First-principles data

compound & symmetry & system & method & result \\
\hline
paraelectric barium aluminate (0001) surface & - & outermost layer Al, subsurface 3 O and, on the other side, outermost layer BaO, subsurface Al & DFT (r2SCAN) & mean surface energy γ 1.25 J/m2; position of filled surface states above the valence band edge 0.78 eV; energy separation of unfilled surface states below the conduction-band bottom 0.15 eV; mean surface stress (f_xx + f_yy)/2 (tension positive) 0.3 N/m \\
BiGaIn2S6 & P21/m & Bi-site vacancy & r²SCAN+rVV10 with HSE06 band edges & (3+/2+) triple donor level above the valence band 0.23 eV; (3+/2+) triple donor level below the conduction band 2.48 eV; (2+/+) double donor level above the valence band 0.39 eV; (2+/+) double donor level below the conduction band 2.33 eV; (+/-) transition level above the valence band 1.43 eV; (+/-) transition level below the conduction band 1.29 eV \\